{"formula": "Sr2CoCuP2", "sg": "P-6m2", "xc": "DFT (r2SCAN)", "theoretical band gap [eV]": 0.00}